Calculations on the (110) surface of CrTiZrN3 in I4mm (8.7 Å film) with HSE12 yield a magnetization M of 0.50 μ_B/atom.

With DFT (PBEsol), we obtain for a (100)-oriented monoclinic Fe2CoPdNi2 surface in C2/m, #12 (7.5 Å thick) a magnetization M of 1.51 μ_B/atom.

Calculations on orthorhombic CrZrTaC3 in Imm2, #44 with WC yield a magnetization M of 0.36 μ_B/atom.

Calculations on monoclinic Sc2V2O7 in C2/m, #12 with r2SCAN+SOC yield a magnetization M of 0.18 μ_B/atom.